Simulation summary

| Crystal | Space group | Case | Method | Remark | Isotropic part of the ²⁹Si hyperfine tensor [MHz] | Anisotropic ²⁹Si hyperfine constant b (A∥ = a + 2b) [MHz] |
|---|---|---|---|---|---|---|
| 4H-SiC | - | Si vacancy adjacent to a H interstitial, 4H polytype, charge -1, spin 1, on the hexagonal site of Si, about C3v symmetry, nucleus: Si with 4 C at 1.88 to 1.89 Å, 4.65 Å from the atom with the most spin, mean of 3 alike | PBEsol on HSE06 geometries | the isotropic part lacks core polarization | -1.58 | -0.31 |
| Si | - | C at a substitutional site adjacent to a N interstitial, charge 0, spin 1/2, about C1 symmetry, nucleus: Si with 4 Si at 2.35 to 2.37 Å, 5.09 Å from the atom with the most spin | DD-PBE0 on HSE06 geometries | the isotropic part lacks core polarization | -35.1 | -1.87 |
| α-quartz SiO2 | P3221 | Ga on Si's site, charge 0, spin 1/2, about C1 symmetry, nucleus: Si with 4 O at 1.59 to 1.69 Å, 1.69 Å from the atom with the most spin | DD-PBE0 on HSE06 geometries | HSE06, which gave the structure, may spread the hole too far; the isotropic part lacks core polarization | 35.2 | -0.81 |
| beta-Si<sub>3</sub>N<sub>4</sub> | - | Al replacing Si adjacent to a N vacancy, charge -1, spin 1/2, on the N site with 3 Si at a mean 1.73 Å, about Cs symmetry, nucleus: Si with 3 N at 1.75 to 1.76 Å, 3.02 Å from the atom with the most spin | HSE06 | the isotropic part lacks core polarization | -571 | -31.1 |